First-principles data

Compound; Symmetry; Case; Theory; Remark; Result
C40 titanium disilicide; No. 180; tantalum-on-titanium substitution, 16.7% Ta doping; DFT-r2SCAN; -; "unit-cell edge length a 4.721 angstrom; c-axis length 6.557 angstrom; average nearest-neighbor distance at the 10-coordinate dopant site 2.683 angstrom; change in cell volume per atom 0.515 %"
ClLaSe; No. 62; (100)-oriented surface, 11.3 Å thick layer; DFT-HSE06; -; EA 4.17 eV
La₂Rh₃Si₄Zn; No. 115; neutral zinc-site vacancy, relative to the pure elements, supercell of 40 atoms; DFT-r2SCAN; -; ΔEf 1.29 eV
CN₅Ti₂W₄; No. 156; neutral titanium-site vacancy (next to 6 N), relative to the pure elements, supercell of 48 atoms; PET-OMAD-S (machine-learned potential); -; ΔEf 2.86 eV
Hf₂RuSi₂; No. 127; (100)-oriented surface, 9.4 Å thick layer; HSE12s; doubtful: it includes the strain energy of another functional's geometry; specific surface energy 2.56 J/m²
AlAsIn₇P₇; No. 6; neutral phosphorus-site vacancy (site 2 of 7), 32 atoms/cell; DFT-r2SCAN; -; "average displacement of first-nearest-neighbor atoms away from the defect site -0.187 angstrom; displacement d_max of the most displaced host atom 0.638 angstrom"
TiAl3-type Pd₃Ta; -; beryllium-on-palladium substitution (site 2 of 2), 1 in every 27 substituted; DFT-HSE06; -; substitution energy E_sub 1.06 eV
AlAsGa₃NP₂; No. 6; -; vdW-DF-C09; doubtful: it includes the strain energy of another functional's geometry; excess enthalpy over a mechanical mixture of Pm Ga₃AlP₃As and Pm Ga₃AlN₃As 103.3 meV per atom
CaIr₂Sn₂; No. 129; -; HISS+SOC; -; calculated Eg 0.00 eV
InSr₆Zn; No. 12; hafnium-on-strontium substitution (12-fold site), 1 in every 24 substituted; DFT-r2SCAN; -; electronic density of states near the Fermi level (within about 0.4 eV) 0.954 states/eV per atom
Pd4Ni; -; (001) film, about 9 Å thick ({100} on the underlying cubic axes), with Au for the outermost Pd; DFT-r2SCAN; -; "electronic density of states near the Fermi level (within about 0.2 eV) 0.630 states/eV per atom; spin polarisation near the Fermi level -52.56 %; largest on-site spin moment 1.039 μB"
zinc-blende beryllium polonide; -; neutral antisite polonium on the beryllium sublattice, Po-rich environment, 32 atoms per supercell; SCAN+rVV10; doubtful: it includes the strain energy of another functional's geometry; ΔEf 3.48 eV
bismuth oxytelluride; No. 139; chlorine-on-oxygen substitution, 1 in every 10 substituted; DFT-PBEsol; -; substitution energy E_sub 2.38 eV
Al₂FeRh₃; No. 123; (101)-oriented surface, 5.6 Å thick layer; DFT-r2SCAN; -; total magnetic moment per atom 0.74 μB per atom
barium hexafluoronickelate(IV); No. 166; -; DFT-HSE06; -; calculated Eg 4.21 eV
Au₂Cu; No. 139; cadmium-on-gold substitution, 1 in every 18 substituted; DFT-r2SCAN; -; "average nearest-neighbor distance at the 12-coordinate dopant site 2.854 angstrom; change in cell volume per atom 0.404 %"